formula & symmetry & theory & calculated Eg [eV] \\
\hline
LaNi2S4 & I4_1/a & PBEsol & 0.00 \\